Calculated properties

According to r²SCAN, NaLi<sub>2</sub>BiI<sub>6</sub> (R3) (+1.5% biaxial strain in the (0001) plane) (remark: without LO-TO splitting) has an ω<sub>max</sub>(Γ) of 194 cm⁻¹.
According to MACE-MPA-0 (machine-learned potential), CaNiAlSi<sub>2</sub> (I-4m2) (on the lattice of CaPdAlSi2) (remark: without LO-TO splitting) has an ω<sub>max</sub>(Γ) of 341 cm⁻¹.
According to r²SCAN, In4Al3P6Sb (Cm) (+3% shear strain between [001] and [010]) (remark: without LO-TO splitting) has an ω<sub>max</sub>(Γ) of 430 cm⁻¹.
At the GGA-PBEsol level, BaMg4Ga2Al (P4/mmm) (remark: without LO-TO splitting) shows an ω<sub>max</sub>(Γ) of 291 cm⁻¹.
According to GGA-PBEsol, TiTa3Nb4 (P4/mmm) (remark: without LO-TO splitting) has an ω<sub>max</sub>(Γ) of 212 cm⁻¹.
At the LDA level, Ti<sub>2</sub>MoRu (Fm-3m) (remark: without LO-TO splitting) shows an ω<sub>max</sub>(Γ) of 278 cm⁻¹.
According to GGA-PBEsol, BaHfV<sub>2</sub>O<sub>8</sub> (P-3m1) (+1% biaxial strain in the (10-10) plane) (remark: without LO-TO splitting) has an ω<sub>max</sub>(Γ) of 970 cm⁻¹.
According to r2SCAN+D3(BJ), ordered BiSbS0.5Se0.5Te2 (Cm) (under uniaxial strain of +1% in the [001] direction) (remark: without LO-TO splitting) has an ω<sub>max</sub>(Γ) of 218 cm⁻¹.
At the r²SCAN level, NaIF2 (P63/mmc) (remark: without LO-TO splitting) shows an ω<sub>max</sub>(Γ) of 470 cm⁻¹.
At the r²SCAN level, TaVWRu (P4mm) (-1.5% uniaxial strain along [110]) (remark: without LO-TO splitting) shows an ω<sub>max</sub>(Γ) of 308 cm⁻¹.
According to GGA-PBEsol, Ga<sub>2</sub>B<sub>4</sub>As<sub>3</sub>Sb<sub>3</sub> (P3m1) (remark: doubtful: the smearing may have much effect on the result; without LO-TO splitting) has an ω<sub>max</sub>(Γ) of 645 cm⁻¹.
According to GGA-PBEsol, V<sub>2</sub>NbMoC<sub>3</sub> (R3m) (remark: without LO-TO splitting) has an ω<sub>max</sub>(Γ) of 707 cm⁻¹.
At the rVV10 level, Li<sub>2</sub>TiCl<sub>6</sub> (R-3) (on the lattice of Li2HfCl6) (remark: without LO-TO splitting) shows an ω<sub>max</sub>(Γ) of 351 cm⁻¹.
At the r²SCAN level, Li<sub>2</sub>MgGeTe<sub>4</sub> (I-4) (remark: without LO-TO splitting) shows an ω<sub>max</sub>(Γ) of 328 cm⁻¹.
According to GGA-PBEsol, Au4Zn3 (I4/mmm) (remark: without LO-TO splitting) has an ω<sub>max</sub>(Γ) of 172 cm⁻¹.
At the r²SCAN level, AgCd<sub>2</sub>AlTe<sub>4</sub> (I-42m) (+1.5% biaxial strain in the (001) plane) (remark: without LO-TO splitting) shows an ω<sub>max</sub>(Γ) of 298 cm⁻¹.